Computed values

Q: What does DFT-r2SCAN give for MgNb2O4 (space group Pbcm)?
A: The enthalpy of formation is -2.8 eV/atom.

Task: estimate the DFT-r2SCAN result for SrTiF6 (space group R-3).
Answer: elastic shear modulus 9 GPa and modulus of elasticity 14 GPa

Task: estimate the derived from G₀W₀@HSE06 result for K3InAs2 (space group Ibam) (start: HSE06).
Answer: G₀W₀ quasiparticle gap opening relative to HSE06 0.42 eV

Q: What does DFT-r2SCAN give for a TcMnOs6(0001) slab (space group P-6m2)?
A: The γ_surf is 2.9 J/m2.

Q: What does DFT-r2SCAN give for rhenium mononitride (space group P-3m1)?
A: The ρ is 16.34 g cm⁻³, the formation energy with respect to competing phases is 177 meV per atom, the E_coh is 6.06 eV/atom and the electronic DOS g(E_F) is 0.39 per eV per atom.

Q: What does r2SCAN+rVV10 give for wurtzite HgTe (space group P63mc)?
A: The net spin moment is 0.0 μB per atom.

Task: estimate the DFT-r2SCAN result for ordered Sr0.6Ca0.4O (space group C2/m).
Answer: volume per atom 16 Å^3/atom

Task: estimate the DFT-r2SCAN result for LaGaO2 (space group R-3m).
Answer: theoretical band gap 0.0 eV

Q: What does r2SCAN+rVV10 give for GeTa2Te6 (space group C2/m)?
A: The volume per atom is 28 Å^3/atom.

Q: What does DFT-HSE06 give for Sr3VSb3 (space group C2/m) (remark: the magnetic order is undecided)?
A: The max. atomic moment is 2.35 μ_B, the saturation magnetization is 0.00 T and the E(lowest non-FM order) − E(FM) is -2 meV per magnetic atom.

Task: estimate the DFT-r2SCAN result for ScTa3N6 (space group P2_1/c).
Answer: volume per atom 10 Å^3/atom

Task: estimate the DFT-r2SCAN result for ZrCrFe (space group Cmcm).
Answer: ρ 6.99 g cm⁻³, formation energy with respect to competing phases 110 meV per atom, E_coh 4.60 eV/atom and electronic DOS g(E_F) 0.74 per eV per atom